Calculations on Zn3Ge3P4F4 in Imm2 with DFT-PBE yield a formation energy per atom of -0.72 eV atom⁻¹. Calculations on 1T-SnSe2 (uniaxially strained by +2% along [1-100]) with PBE+D3(BJ) (remark: without LO-TO splitting) yield a top zone-centre optical mode of 235 cm⁻¹. Calculations on rhombohedral Rb4HgP2 in R-3m with DFT-PBEsol yield a minimum optical phonon frequency ω_min at the Γ point (imaginary modes negative) of 39.34 cm⁻¹. Calculations on zinc-blende CdSe in F-43m (uniaxially strained by -3% along [001]) with DFT-PBE yield an elastic strain energy of 2.084 meV atom⁻¹ and a uniaxial stress (+ tensile, − compressive) of -0.674 GPa.